Calculated properties

copper (Cu) [Fm-3m], Zr_Cu + C_i defect complex, supercell size: 108 sites | PBEsol on rescaled r²SCAN geometries (remark: not checked against measurements) | Eb of the most stable configuration found (Eb > 0 for attraction): 0.449 eV